[r²SCAN+D3(BJ)-ATM] monoclinic C6H6IP in P21/m, #11: theoretical Eg (direct) = 3.091 eV
[r²SCAN] orthorhombic Au8HfTiZn6 in Cmmm, #65, +1.2% [100] uniaxial strain: maximum first-shell bond length around gold = 3.345 angstrom, avg. transverse strain εT = -0.511 %
[MACE-MPA-0 (machine-learned potential)] PdAu3In6 in P3m1: elastic stiffness coefficient c44 = 17.71 GPa, Hill-averaged Poisson ratio = 0.386, polycrystalline longitudinal sound velocity = 2.827 km s⁻¹, aggregate shear-wave velocity VS = 1.219 km s⁻¹, Debye temperature from elastic constants = 142.5 K
[r²SCAN+rVV10] tetragonal InNi2Ta in P4/mmm, #123, same cell size and shape as AlTaNi2: mean density of states in a window of roughly ±0.2 eV centred on EF = 0.717 states/eV per atom, average vF = 4.718 10⁵ m/s
[GGA-PBEsol] monoclinic AsRuSe in P21/c, #14: theoretical Eg (direct) = 0.967 eV
[LDA] Si2BiO3 in Cmcm: E_f = -1.11 eV per atom
[PBEsol+SOC] tetragonal BaMn4P4Y in P4/mmm, #123, under 6 GPa pressure: mean density of states in a window of roughly ±0.2 eV centred on EF = 0.733 states/eV per atom, highest spin moment of any atom = 1.310 μB, largest orbital moment magnitude on any atom = 0.013 μB
[GGA-PBEsol] HfFe2In in P4/mmm: E_f = -0.09 eV per atom
[PET-MAD-S 1.6 (machine-learned potential)] rhombohedral AgPtSr2 in R3m, #160: bulk modulus B = 35 GPa
[CHGNet 0.3.0 (machine-learned potential)] tetragonal ordered Mg0.4Cd0.6S in I-4m2, #119, same cell size and shape as Mg2Cd3Se5: elastic stiffness coefficient c44 = 15.85 GPa, Hill-averaged Poisson ratio = 0.316, polycrystalline longitudinal sound velocity = 3.905 km s⁻¹, aggregate shear-wave velocity VS = 2.025 km s⁻¹, Debye temperature from elastic constants = 219.6 K
[r²SCAN] rhombohedral Cu6Ni in R-3, #148: bulk modulus B = 173 GPa
[r²SCAN+D3(BJ)] Hf2TiS2Se4 in P3m1: atomic volume = 23.2 Å^3/atom